DFT-r2SCAN gives Sc<sub>4</sub>CoZn<sub>3</sub> (space group P4/mmm, tetragonal) a net magnetization of 0.0 μB/atom. DFT-r2SCAN predicts that SiAs (space group P63/mmc) has a net magnetization of 0.0 μB/atom. DFT-HSE06 predicts that BaCuScS3 (space group Cmcm) has a net magnetization of 0.0 μB/atom. r²SCAN+U predicts that TbMnO<sub>4</sub> (space group I4<sub>1</sub>/amd, tetragonal) (remark: 4f moments left out) has a net magnetization of 0.0 μB/atom. DFT-r2SCAN gives Ti<sub>4</sub>MoTe<sub>4</sub> (space group I4/m, tetragonal) a net magnetization of 0.0 μB/atom. DFT-PBEsol predicts that AgCu7P8N16 (space group I-4) has a net magnetization of 0.0 μB/atom. DFT-r2SCAN predicts that Cd2SiS4 (space group I-42m) has a net magnetization of 0.0 μB/atom. r²SCAN+rVV10 predicts that BaSm<sub>2</sub>O<sub>4</sub> (space group Pnma, orthorhombic) (remark: 4f moments left out) has a net magnetization of 0.0 μB/atom. DFT-r2SCAN gives Mg5GaSn (space group C2/m) a net magnetization of 0.0 μB/atom. DFT-r2SCAN gives Hf4GaSi (space group P4/mcc) a net magnetization of 0.0 μB/atom. DFT-r2SCAN gives HfTaVN (space group P4/nmm) a net magnetization of 0.0 μB/atom. DFT-HSE06 gives K<sub>4</sub>CdAs<sub>2</sub> (space group R-3m, rhombohedral) a net magnetization of 0.0 μB/atom. DFT-r2SCAN gives Ta<sub>2</sub>Au (space group P4<sub>2</sub>/mnm, tetragonal) a net magnetization of 0.0 μB/atom. DFT-r2SCAN gives EuInN (space group Cmcm, orthorhombic) a net magnetization of 2.3 μB/atom. DFT-r2SCAN gives Ir<sub>2</sub>Al<sub>3</sub> (space group Immm, orthorhombic) a net magnetization of 0.0 μB/atom. DFT-r2SCAN gives Ba<sub>4</sub>SbCl<sub>5</sub> (space group Pmn2<sub>1</sub>, orthorhombic) a net magnetization of 0.0 μB/atom. DFT-r2SCAN gives CaCu<sub>12</sub> (space group I4/mmm, tetragonal) a net magnetization of 0.0 μB/atom. r²SCAN+rVV10 predicts that Ba<sub>8</sub>Sb<sub>4</sub>H<sub>2</sub>O (space group I4/mmm, tetragonal) has a net magnetization of 0.0 μB/atom. r²SCAN+rVV10 predicts that YWN2 (space group P-1) has a net magnetization of 0.0 μB/atom. r²SCAN+rVV10 gives ε-Ag2V4O11 (space group C2/m) a net magnetization of 0.0 μB/atom. r²SCAN+rVV10 predicts that CdIn<sub>4</sub>Sb<sub>4</sub>Se (space group R3m, rhombohedral) has a net magnetization of 0.0 μB/atom. DFT-r2SCAN predicts that Mg(IO<sub>3</sub>)<sub>2</sub> (space group P2<sub>1</sub>, monoclinic) has a net magnetization of 0.0 μB/atom. DFT-r2SCAN gives calcite LuBO3 (space group R-3c) a net magnetization of 0.0 μB/atom. DFT-PBEsol gives YGe<sub>2</sub> (space group Cmmm, orthorhombic) a net magnetization of 0.0 μB/atom. DFT-r2SCAN predicts that HfZr<sub>2</sub>Fe<sub>9</sub> (space group P3m1, trigonal) has a net magnetization of 1.6 μB/atom. r²SCAN+rVV10 gives Cd<sub>3</sub>Te<sub>2</sub>S (space group Fdd2, orthorhombic) a net magnetization of 0.0 μB/atom. DFT-r2SCAN gives Cu<sub>2</sub>CdSnSe<sub>2</sub>S<sub>2</sub> (space group Fmm2, orthorhombic) a net magnetization of 0.0 μB/atom. r²SCAN+rVV10 predicts that Zr<sub>3</sub>Cd<sub>4</sub> (space group I4/mmm, tetragonal) has a net magnetization of 0.0 μB/atom. r²SCANh gives CaCd<sub>15</sub>Be<sub>8</sub>O<sub>24</sub> (space group P1, triclinic) a net magnetization of 0.0 μB/atom. r²SCAN+rVV10 predicts that MgP<sub>4</sub> (space group P2<sub>1</sub>/c, monoclinic) has a net magnetization of 0.0 μB/atom. DFT-r2SCAN predicts that YBiO<sub>3</sub> (space group Cc, monoclinic) has a net magnetization of 0.0 μB/atom. DFT-r2SCAN gives Ba8Sr8Ca7SnMo8O48 (space group F-43m) (remark: the magnetic order is undecided) a net magnetization of 0.0 μB/atom.